Calculations on an O atom (bonded to 1 H at 0.98 Å and 2 Si at 1.77 to 1.78 Å; bonded to the added H; 5.8 Å into the amorphous SiO2 from the interface) at interstitial H (charge +1; 5.7 Å into the amorphous SiO2 from the interface) in a stack of a-HfO2-coated a-SiO2 with r²SCAN ΔSCF on HSE06 geometries (remark: atoms' shifts narrowly missed their lab check; one small model of the interface) yield a ΔBE (O 1s, same atom, with defect minus without) of 3.67 eV.
With LAK ΔSCF on r²SCAN geometries, we obtain for an O atom (neighbours Ga at 1.86 Å (which has 4 O), Zn at 1.99 Å (4 O), Zn at 2.05 Å (4 O), Zn at 2.14 Å (4 O)) in a-In–Ga–Zn–O with cation ratio In:Ga:Zn = 5:1:6 (quenched, defect-free, sample ID 3) (remark: not checked against measurements; a learned potential made the glass) an O 1s BE shift vs. mean O BE of the defect-free film of 0.94 eV.
Calculations on a Ta–Ga defect pair (Ta_Sn–Ga_Sn) in rutile SnO2 (P42/mnm) (charge 0, atom: O with 1 Ta at 1.93 Å, 1 Sn at 2.08 Å and 1 Ga at 2.16 Å, 1.9 Å from the defect) with r²SCAN ΔSCF (remark: such values missed their lab check) yield an O 1s core-level shift (CLS) referenced to the ideal bulk crystal of -0.03 eV, an initial-state term of ΔE_B(O 1s) (defective minus perfect crystal) of 0.14 eV and a screening contribution to the O 1s binding-energy shift with respect to the pristine crystal of -0.17 eV.
With LAK ΔSCF on r²SCAN geometries, we obtain for an O atom (neighbours Ga at 1.86 Å (which has 4 O), Ga at 1.92 Å (5 O), In at 2.08 Å (6 O); 2.45 Å from the defect) at interstitial H (charge -1; as H on metal; nearest metals Zn at 1.7 Å, Ga at 1.9 Å, Ga at 2.5 Å, Ga at 2.8 Å and Zn at 3.1 Å) in a-In–Ga–Zn–O with cation ratio In:Ga:Zn = 1:2:1 (remark: not checked against measurements; a learned potential made the glass; usually not the lowest form at this charge; includes a lasting rearrangement of the glass; without the cell's charged background, about 0.2 eV higher per unit of positive charge) an O 1s BE shift vs. mean O BE of the defect-free film of -0.29 eV.
Calculations on an O atom (neighbours Ga at 1.82 Å (which has 4 O), In at 2.02 Å (4 O), Zn at 2.02 Å (5 O); 2.89 Å from the defect) at interstitial H (charge -1; as H on metal; nearest metals Zn at 1.6 Å, In at 1.8 Å, In at 3.4 Å, In at 3.4 Å and Zn at 3.4 Å) in InGaZnO4 quenched into the amorphous state at 3 K ps⁻¹ with LAK ΔSCF on r²SCAN geometries (remark: not checked against measurements; a learned potential made the glass; usually not the lowest form at this charge; includes a lasting rearrangement of the glass; without the cell's charged background, about 0.2 eV higher per unit of positive charge) yield an O 1s BE shift vs. mean O BE of the defect-free film of -0.60 eV.
With LAK ΔSCF on r²SCAN geometries, we obtain for an O atom (neighbours Ga at 1.86 Å (which has 4 O), Zn at 2.09 Å (3 O), In at 2.12 Å (6 O), Zn at 2.13 Å (4 O); 3.5 Å from the defect) at an O vacancy (charge 0; the missing O was bonded to 3 In and 1 Zn; nearest metals In at 1.8 Å, Zn at 1.8 Å, In at 2.2 Å, In at 2.9 Å and Zn at 3.7 Å) in amorphous In-Ga-Zn oxide (In:Ga:Zn = 1:1:2) (remark: not checked against measurements; a learned potential made the glass) an O 1s BE shift vs. mean O BE of the defect-free film of 0.07 eV.
Calculations on an O atom (neighbours Ga at 1.81 Å (which has 4 O), In at 2.11 Å (5 O), In at 2.34 Å (5 O); 2.06 Å from the defect) at an O vacancy (charge +2; the missing O was bonded to 1 In, 1 Ga and 1 Zn; nearest metals Zn at 1.7 Å, Ga at 2.0 Å, In at 2.3 Å, Ga at 2.6 Å and Ga at 2.8 Å) in a-In–Ga–Zn–O with cation ratio In:Ga:Zn = 1:3:2 with LAK ΔSCF on r²SCAN geometries (remark: not checked against measurements; a learned potential made the glass; without the cell's charged background, about 0.2 eV higher per unit of positive charge) yield an O 1s BE shift vs. mean O BE of the defect-free film of 0.44 eV.
Calculations on an O atom (neighbours Zn at 2.00 Å (which has 4 O), In at 2.06 Å (4 O), In at 2.18 Å (6 O), In at 2.33 Å (6 O); 3.22 Å from the defect) at an O vacancy (charge 0; the missing O was bonded to 3 In and 1 Zn; nearest metals In at 1.8 Å, Zn at 2.4 Å, In at 2.6 Å, In at 2.7 Å and In at 3.0 Å) in amorphous ternary oxide containing indium and zinc in a mole ratio of 5 to 1 with HSE06 ΔSCF on r²SCAN geometries (remark: not checked against measurements; a learned potential made the glass; it may ionize in a larger cell) yield an O 1s BE shift vs. mean O BE of the defect-free film of 0.49 eV.
With HSE06 ΔSCF on r²SCAN geometries, we obtain for an O atom (of a hydroxyl; neighbours In at 2.12 Å (which has 5 O), In at 2.16 Å (5 O), Zn at 2.46 Å (5 O); H at 1.040 Å; 1.04 Å from the defect) at interstitial H (charge +1; as a hydroxyl; nearest metals Zn at 2.4 Å, In at 2.5 Å, Zn at 2.6 Å, In at 2.7 Å and Zn at 2.7 Å) in amorphous ternary oxide containing indium and zinc in a mole ratio of 1 to 1 (remark: a learned potential made the glass; includes a lasting rearrangement of the glass; without the cell's charged background, about 0.2 eV higher per unit of positive charge) an O 1s BE shift vs. mean O BE of the defect-free film of 0.71 eV.
With PBEsol ΔSCF on HSE06 geometries, we obtain for an O atom (bonded to 1 Zn at 1.95 Å and 2 In at 2.02 to 2.08 Å; 1.0 Å into the amorphous In3GaZn2O8 from the interface) in a stack of amorphous Al2O3 on amorphous In3GaZn2O8 (remark: atoms' shifts narrowly missed their lab check; one small model of the interface) an O 1s core-level shift with respect to the mean binding energy in the a-In3GaZn2O8 interior of -0.36 eV, an initial-state component of the oxygen 1s chemical shift from the mean peak position inside the amorphous In3GaZn2O8 of -0.44 eV and a screening contribution to the O 1s binding energy shift relative to the average in the amorphous In3GaZn2O8 interior of 0.08 eV.
With r²SCAN ΔSCF on HSE06 geometries, we obtain for an O atom (bonded to 2 Si at 1.63 to 1.65 Å with an angle of 143°; 4.8 Å from the defect's centre; 0.6 Å into the amorphous SiO2 from the interface) at a regular Si-Si bond with added S (charge 0; 1.6 Å into the Si from the interface) in a stack of SiO2 on Si(001) (model 2) (remark: atoms' shifts narrowly missed their lab check; one small model of the interface; the passivant doesn't stay bonded at the defect; the named bond stays whole, and another breaks) a ΔBE (O 1s, same atom, with defect minus without) of -0.11 eV.
Calculations on a vacancy–Si defect pair (Vac_Ga–Si_Ga) in beta-Ga2O3 (C2/m) (charge -2, on the Ga site with 4 O at 1.84 to 1.87 Å, atom: O with 1 Si at 1.75 Å and 2 Ga at 1.95 Å, 1.7 Å from the defect) with PBEsol ΔSCF on r²SCAN geometries (remark: such values missed their lab check) yield an O 1s binding energy shift with respect to the corresponding site in the pristine bulk of -0.84 eV and an O 1s core-level binding energy shift relative to the average over O sites in the perfect crystal of -1.06 eV.
With r²SCAN ΔSCF on r²SCAN+rVV10 geometries, we obtain for an O atom (bonded to H and C, and to 2 Hf of the surface; donating an H bond to O) of intact adsorbed EtOH on bare monoclinic HfO2(001) (coverage 0.95 per nm²) (remark: not checked against measurements; the surface is metastable, as it has a lower form; at best metastable, as a reacted form is lower) a core-level O 1s binding-energy shift (relative to O bonded to H and C in gaseous EtOH) of 0.59 eV, an initial-state part of the O 1s shift (relative to O bonded to H and C in gaseous EtOH) of 2.84 eV and a final-state (screening) part of the O 1s shift (relative to O bonded to H and C in gaseous EtOH) of -2.25 eV.
Calculations on a hydroxyl's O at an O vacancy holding two H (charge +2) in a-In–Ga–Zn–O with cation ratio In:Ga:Zn = 3:1:2 with LAK ΔSCF on r²SCAN geometries (remark: a learned potential made the glass; without the cell's charged background, about 0.2 eV higher per unit of positive charge; some sites include a lasting rearrangement of the glass) yield a ΔE_B(O 1s) relative to the O average in the defect-free film (mean of 5 sites) of 1.56 eV, a lowest O 1s core-level shift among 5 sites, relative to the mean O 1s binding energy of the defect-free film of 1.31 eV and an O 1s core-level binding energy shift relative to the O average in the defect-free film (maximum over 5 sites) of 2.25 eV.
With PBEsol ΔSCF on HSE06 geometries, we obtain for an O atom (bonded to 1 Ga at 1.86 Å and 2 Hf at 2.02 to 2.13 Å; 0.7 Å into the amorphous HfO2 from the interface) in a stack of amorphous HfO2 on amorphous InGaZnO4 (remark: atoms' shifts narrowly missed their lab check; one small model of the interface; the band offset between the layers probably has the wrong sign) an O 1s core-level shift with respect to the mean binding energy in the a-InGaZnO4 interior of 0.32 eV, an initial-state component of the oxygen 1s chemical shift from the mean peak position inside the amorphous InGaZnO4 of 0.00 eV and a screening contribution to the O 1s binding energy shift relative to the average in the amorphous InGaZnO4 interior of 0.32 eV.
With PBEsol ΔSCF on r²SCAN+rVV10 geometries, we obtain for an O atom (in C7H12NOZr; bonded to H and Zr, and to Zr of the surface) of the adsorbed product of the step O-Zr(C5H5)(NMe2)2* + H2O → O-Zr(C5H5)(NMe2)(OH)* + HNMe2 (earlier: ZrCp(NMe2)3 binds at O-H and loses NMe2 as HNMe2) on hydroxylated monoclinic ZrO2(-111), with 4.5 bridging OH per nm² (coverage 0.75 per nm²) (remark: not checked against measurements; the product may have lower forms) an oxygen 1s core-electron binding energy shift (ΔCEBE) from O bonded to 2 H in gaseous H2O of -3.22 eV.
With HSE06 ΔSCF on r²SCAN geometries, we obtain for an O atom (neighbours Ga at 1.90 Å (which has 5 O), In at 2.04 Å (6 O), In at 2.07 Å (5 O); 3.62 Å from the defect) at an O vacancy (charge 0; the missing O was bonded to 1 In and 2 Ga; nearest metals Ga at 1.4 Å, Ga at 2.0 Å, In at 2.1 Å, Ga at 3.4 Å and Ga at 3.4 Å) in amorphous ternary oxide containing indium and gallium in a mole ratio of 1 to 2 (remark: not checked against measurements; a learned potential made the glass) an O 1s BE shift vs. mean O BE of the defect-free film of -0.48 eV.
With r²SCAN ΔSCF on HSE06 geometries, we obtain for an O atom (bonded to 2 Si at 1.62 to 1.67 Å with an angle of 144°; 3.0 Å from the defect's centre; 1.0 Å into the amorphous SiO2 from the Si/SiO2 interface at the channel's upper face) at a Si dangling bond (backed by three Si) (charge 0; spin moment 1 μB; 0.8 Å into the Si from the Si/SiO2 interface at the channel's upper face) in a stack of HfO2/SiO2 on Si(001) (model 2) (remark: atoms' shifts narrowly missed their lab check; one small model of the interface; the mean of any spin-split line) a ΔBE (O 1s, same atom, with defect minus without) of -0.04 eV.
Calculations on an O atom (bonded to 2 Al at 1.73 to 1.84 Å and 1 Mg at 1.93 Å; bonded to the added Mg; 3.8 Å into the amorphous Al2O3 from the electrode's outer plane) at Mg on Al's site (2.5 Å into the amorphous Al2O3 from the electrode's outer plane) in a stack of a-Al2O3 between two Mo(110) contacts (6.2 extra O/nm²) with LAK ΔSCF on r²SCAN geometries (remark: atoms' shifts narrowly missed their lab check; one small model of the interface; the stack has a lower, rebuilt form) yield a ΔBE (O 1s, same atom, with defect minus without) of -0.91 eV.
Calculations on O-site C (C_O) in rock-salt MgO (charge -2, atom: O with 6 Mg at 2.02 to 2.19 Å, 3.1 Å from the defect) with r²SCAN ΔSCF (remark: such values missed their lab check) yield an O 1s core-level shift (CLS) referenced to the ideal bulk crystal of -1.15 eV, an initial-state term of ΔE_B(O 1s) (defective minus perfect crystal) of -1.07 eV and a screening contribution to the O 1s binding-energy shift with respect to the pristine crystal of -0.08 eV.
Calculations on a vacancy–Ge defect pair (Vac_O–Ge_Si) in quartz (SiO2) (P3221) (charge +2, atom: O with 1 Si at 1.68 Å and 1 Ge at 1.69 Å, 1.7 Å from the defect) with r²SCAN ΔSCF (remark: such values missed their lab check; an unsure alignment) yield an O 1s core-level shift (CLS) referenced to the ideal bulk crystal of 2.40 eV and an initial-state term of ΔE_B(O 1s) (defective minus perfect crystal) of 3.06 eV.
With PBEsol ΔSCF on HSE06 geometries, we obtain for an O atom (bonded to 2 Ge at 1.77 Å with an angle of 125°; 5.0 Å into the amorphous GeO2 from the interface) in a stack of GeO2-covered Ge(001) (remark: atoms' shifts narrowly missed their lab check; one small model of the interface; a final state kept from drawing electrons into an empty level) an O 1s core-level shift with respect to the mean binding energy in the a-GeO2 interior of 0.00 eV, an initial-state component of the oxygen 1s chemical shift from the mean peak position inside the amorphous GeO2 of 0.11 eV and a screening contribution to the O 1s binding energy shift relative to the average in the amorphous GeO2 interior of -0.11 eV.
With r²SCAN ΔSCF on r²SCAN+rVV10 geometries, we obtain for an O atom (bonded to C, and to Ru of the surface; one of 2 alike) of intact adsorbed CoCp(CO)2 on bare Ru(0001) (coverage 0.99 per nm²) (remark: not checked against measurements; at best metastable, as a reacted form is lower) a core-level O 1s binding-energy shift (relative to O bonded to C in gaseous CoCp(CO)2, after adding the adsorbate-free surface's work function) of -3.24 eV, an initial-state part of the O 1s shift (relative to O bonded to C in gaseous CoCp(CO)2, after adding the adsorbate-free surface's work function) of 0.02 eV and a final-state (screening) part of the O 1s shift (relative to O bonded to C in gaseous CoCp(CO)2, after adding the adsorbate-free surface's work function) of -3.26 eV.
With HSE06 ΔSCF on r²SCAN geometries, we obtain for a hydroxyl's O at interstitial H (charge +1) in amorphous In-Ga oxide (In:Ga = 1:5) (remark: a learned potential made the glass; without the cell's charged background, about 0.2 eV higher per unit of positive charge; some sites include a lasting rearrangement of the glass) a ΔE_B(O 1s) relative to the O average in the defect-free film (mean of 8 sites) of 1.41 eV, a lowest O 1s core-level shift among 8 sites, relative to the mean O 1s binding energy of the defect-free film of 1.06 eV, an O 1s core-level binding energy shift relative to the O average in the defect-free film (maximum over 8 sites) of 1.73 eV, a ΔE_B(O 1s) relative to the O average in the defect-free film (mean of the 4 sites coordinated to 2 Ga) of 1.44 eV and an O 1s XPS binding energy shift from the oxygen average of the defect-free film, mean of the 3 sites coordinated to 1 In and 1 Ga of 1.46 eV.
Calculations on an O atom (bonded to 1 Si at 1.60 Å and 1 Zr at 1.97 Å with an angle of 144°; 0.4 Å into the amorphous SiO2 from the SiO2/ZrO2 interface nearest the channel's lower face) in a stack of ZrO2/SiO2 (IL)/Si(001) with PBEsol ΔSCF on HSE06 geometries (remark: atoms' shifts narrowly missed their lab check; one small model of the interface; a final state kept from drawing electrons into an empty level) yield an O 1s binding energy shift with respect to the average peak position within the amorphous SiO2 on the upper surface of the channel of -1.40 eV, an initial-state component of the O 1s binding-energy shift, referenced to the average peak position inside the a-SiO2 on the channel's top surface of -0.75 eV and a final-state contribution to the O 1s core-level shift relative to the mean line inside the amorphous SiO2 on the upper face of the channel of -0.65 eV.
With HSE06 ΔSCF on r²SCAN geometries, we obtain for an O–O defect pair (O_i–O_i) in C-type Y2O3 (charge 0, atom: O with 1 O at 1.47 Å and 3 Y at 2.22 to 2.42 Å, part of the defect) (remark: such values missed their lab check) an O 1s core-level shift (CLS) referenced to the ideal bulk crystal of 3.06 eV.
With HSE06 ΔSCF on r²SCAN geometries, we obtain for an O atom (neighbours Zn at 1.90 Å (which has 4 O), Zn at 1.90 Å (4 O), In at 2.10 Å (5 O)) in a-In–Ga–Zn–O with cation ratio In:Ga:Zn = 1:1:4 (quenched, defect-free, sample ID 1) (remark: not checked against measurements; a learned potential made the glass) an O 1s BE shift vs. mean O BE of the defect-free film of -0.67 eV.
With r²SCAN ΔSCF, we obtain for a vacancy–F defect pair (Vac_O–F_O) in argutite (GeO2) (charge +1, atom: O with 3 Ge at 1.78 to 1.88 Å, 3.9 Å from the defect) (remark: such values missed their lab check) an O 1s core-level shift (CLS) referenced to the ideal bulk crystal of 0.79 eV, an initial-state term of ΔE_B(O 1s) (defective minus perfect crystal) of 0.63 eV and a screening contribution to the O 1s binding-energy shift with respect to the pristine crystal of 0.16 eV.
Calculations on an O atom (neighbours Ga at 1.94 Å (which has 5 O), In at 2.07 Å (5 O), In at 2.09 Å (5 O); 2.44 Å from the defect) at interstitial H (charge -1; as H on metal; nearest metals In at 1.8 Å, In at 2.3 Å, In at 2.4 Å, Zn at 2.7 Å and In at 3.4 Å) in a-In–Ga–Zn–O with cation ratio In:Ga:Zn = 5:1:3 with r²SCAN ΔSCF (remark: not checked against measurements; a learned potential made the glass; usually not the lowest form at this charge; includes a lasting rearrangement of the glass; without the cell's charged background, about 0.2 eV higher per unit of positive charge) yield an O 1s BE shift vs. mean O BE of the defect-free film of -0.79 eV.
Calculations on an O atom (neighbours Ga at 1.86 Å (which has 4 O), In at 2.06 Å (6 O), In at 2.17 Å (6 O); 3.73 Å from the defect) at an O vacancy holding one H (charge -1; as H on metal; the missing O was bonded to 3 In and 1 Ga; nearest metals In at 1.6 Å, In at 1.7 Å, In at 2.5 Å, In at 3.3 Å and In at 3.4 Å) in a-In–Ga–Zn–O with cation ratio In:Ga:Zn = 4:1:1 with HSE06 ΔSCF on r²SCAN geometries (remark: not checked against measurements; a learned potential made the glass; it may ionize in a larger cell; metals trap two of the electrons, and in HSE06 such forms are almost never as stable as charge +1; without the cell's charged background, about 0.2 eV higher per unit of positive charge) yield an O 1s BE shift vs. mean O BE of the defect-free film of -0.43 eV.
Calculations on Hf-site Ge (Ge_Hf) in monoclinic ZrHfO4 (Pc) (polar orthorhombic phase, Hf and Zr in alternate (001) planes, charge 0, atom: O with 1 Ge at 1.86 Å, 1 Hf at 2.22 Å and 1 Zr at 2.26 Å, 1.9 Å from the defect) with r²SCAN ΔSCF (remark: such values missed their lab check) yield an O 1s binding energy shift with respect to the corresponding site in the pristine bulk of 0.28 eV, an O 1s core-level binding energy shift relative to the average over O sites in the perfect crystal of 0.06 eV, an initial-state term of ΔE_B(O 1s) (defective minus perfect crystal, same site) of 0.35 eV and a ΔE_B(O 1s) due to final-state effects (vs. the same site in the pristine host) of -0.07 eV.
With HSE06 ΔSCF on r²SCAN+rVV10 geometries, we obtain for an O atom (bonded to H and C) of intact adsorbed acetylacetone (enol) on bare Si(100), with buckled dimers (p(2×2)) (coverage 0.85 per nm²) (remark: not checked against measurements; at best metastable, as a reacted form is lower) a core-level O 1s binding-energy shift (relative to O bonded to H and C in gaseous Hacac) of -1.67 eV.